Computed values

Within r²SCAN+rVV10, the reaction O-SiHCl2* + O3 → O-SiCl2(OOOH)* (oxidant's insertion; following O-H* + SiHCl3 → O-SiHCl2* + HCl; the grafted Si is bonded to one O of the surface) on hydroxylated α-cristobalite SiO2(101) with 4.9 single silanols per nm² (1.63 nm² cell) is found to have a Bader atomic charge Q(Si) of the reacting atom in the transition-state structure of 2.90 e and a Bader atomic charge Q(H) of the reacting atom in the transition-state structure of -0.20 e.